Simulation summary

According to AM05, a neutral Mg-on-Ag antisite (next to 6 Ag and 6 Ga) in MgAg5Ga6 (C2/m) (36-atom cell, from the pure elements) (remark: doubtful: it includes the strain energy of another functional's geometry) has an E_form of -0.31 eV.

According to PET-OMAD-S (machine-learned potential), the neutral arsenic vacancy (V_As) (site 1 of 5) in Al7InPAs7 (Cm) (32-atom simulation cell, with respect to the elemental phases) has an E_form of 3.64 eV.

At the HSE06+D3(BJ) level, the neutral tin vacancy (V_Sn) (site 1 of 3) in Sn3TiS5Se3 (P1) (24-atom simulation cell, with respect to the elemental phases) (remark: doubtful: it includes the strain energy of another functional's geometry) shows an E_form of 3.58 eV.

At the r2SCAN+SOC level, the neutral magnesium vacancy (V_Mg) (site 2 of 2) in TiTa3Mg4N8 (R-3m) (32-atom simulation cell, with respect to the elemental phases) (remark: doubtful: it includes the strain energy of another functional's geometry) shows an E_form of 2.07 eV.

According to r2SCAN, the neutral tellurium vacancy (V_Te) (site 3 of 9) in InSb5Te9 (P3m1) (45-atom simulation cell, with respect to the elemental phases) (remark: doubtful: it includes the strain energy of another functional's geometry) has an E_form of 1.54 eV.

According to SevenNet-0 (machine-learned potential), the neutral lithium interstitial (Li_i) in AlAg2NaF6 (R-3) (30-atom simulation cell, with respect to the elemental phases) has an E_form of -1.84 eV.

At the HSE06 level, the neutral copper vacancy (V_Cu) in CuBa2F6 (Cmce) (36-atom simulation cell, with respect to the elemental phases) (remark: doubtful: it includes the strain energy of another functional's geometry) shows an E_form of 5.65 eV.

According to PET-OMat-S (machine-learned potential), the neutral barium vacancy (V_Ba) (next to 3 S and 3 Se) in ordered BaS0.25Se0.75 (R-3m) (32-atom simulation cell, with respect to the elemental phases) has an E_form of 6.26 eV.